We ran PET-OMat-S (machine-learned potential) on bct Sn [I4/mmm] and found that its c11 is 52.20 GPa, its c12 is 57.70 GPa, its c13 is 34.93 GPa, its c33 is 57.16 GPa and its c44 is 6.18 GPa. When LiAg2Cd [Fm-3m] is calculated with PET-MAD-S 1.6 (machine-learned potential), the V/N is 17.5 Å³/atom. We ran DFT-PBE on La₂FeAlO₆ (lanthanum iron aluminum oxide) [R3̄] (uniaxial [0001] strain of -1.5%) and found that its maximum site-projected spin moment is 3.987 Bohr magnetons. We ran EAM (force field) on ordered W₀.₂₅Mo₀.₇₅ [P2/m] ((001)-plane biaxial strain: -1.5%) and found that its E_strained − E_unstrained is 10.95 meV per atom and its average in-plane normal stress (+ tensile, − compressive) is -7.509 GPa.